Computed values

With HSE06, we obtain for the (010) surface of K2CdO2 (space group Pbcn) (9.2 Å film) a surface energy γ of 0.57 J m⁻².

With r²SCAN+rVV10, we obtain for the (100) surface plane of Li2KSb (space group #59) (14.2 Å slab) an E_vac − E_VBM of 3.96 eV.

With vdW-DF2, we obtain for Ag3Br2Cl2 (space group #2) (remark: without LO-TO splitting) a top zone-centre optical mode of 167 cm⁻¹.

Calculations on GaZr2 (space group #140) with r²SCAN+rVV10 yield a density of electronic states g(E) within roughly 0.4 eV on either side of the Fermi level of 0.965 states/eV per atom.

With HISS, we obtain for RhIr2W (space group #38) a density of electronic states g(E) within roughly 0.4 eV on either side of the Fermi level of 0.460 states/eV per atom.

Calculations on IrWNb6 (space group #38) with v2-sregTM yield a density of electronic states g(E) within roughly 0.4 eV on either side of the Fermi level of 0.691 states/eV per atom.

With PET-MAD-S 1.6 (machine-learned potential), we obtain for a neutral Mg-on-Cu antisite (site 3 of 3) in Cu3RhMg4 (space group #123) (32-atom cell, chemical potentials of the pure elements) a defect formation enthalpy ΔH_f of 0.76 eV.

Calculations on a Ta atom occupying a Sc lattice site in Fe4VSc (space group #216) (1 of 4 replaced) with mBEEF (remark: doubtful) yield a density of electronic states g(E) within roughly 0.4 eV on either side of the Fermi level of 0.838 states/eV per atom, a degree of spin polarisation around E_F of -39.90 %, a net magnetic moment of the simulation cell (spin only) of 23.73 Bohr magnetons and a largest single-site spin moment (m_max) of 2.447 Bohr magnetons.

With PET-MAD-S 1.6 (machine-learned potential), we obtain for a Sb atom occupying a Se lattice site (site 6 of 7) in Pt2Ti2SSe7 (space group #156) (1 of 21 replaced) (remark: doubtful: it includes the strain energy of another functional's geometry) an energy of substitution of 2.06 eV.

Calculations on a (0001)-cut slab of Pb3Ba (around 14 angstroms thick, outermost lead swapped out for indium) with PBEsol yield a vacuum work function of 3.15 eV.

Calculations on a Ni atom occupying a Pt lattice site in Au2Pt (space group #139) (1 of 9 replaced) with r2SCAN yield an energy of substitution of 0.25 eV.

With HSE06+D3(BJ), we obtain for a Ta atom occupying a Te lattice site in hexagonal gallium telluride (1 of 16 replaced) (remark: doubtful: it includes the strain energy of another functional's geometry) an energy of substitution of 4.99 eV.

Calculations on the (001) surface plane of strontium monofluorophosphate (space group #14) (3.4 Å slab) with r2SCAN yield an E_vac − E_VBM of 6.87 eV.

Calculations on a Te atom occupying a P lattice site (4-fold site) in CuIr4Y2P3 (space group #115) (1 of 12 replaced) with r²SCAN-L (remark: doubtful: it includes the strain energy of another functional's geometry) yield an energy of substitution of 1.47 eV.

With r2SCAN, we obtain for the (110) surface plane of Sn3Te (space group #123) (9.2 Å slab) (remark: doubtful) a density of electronic states g(E) within roughly 0.2 eV on either side of the Fermi level of 0.488 states/eV per atom.

Calculations on a Sc atom occupying a Sr lattice site (6-fold site) in strontium pyrotantalate (space group #63) (with 25% scandium) with HSE06 yield a computed largest gap near E_F of 4.043 eV and a computed gap between the highest occupied and lowest unoccupied levels of 0.000 eV. As measured, undoped Sr2Ta2O7 (Cmcm) has a band gap of 4.6 eV (powder).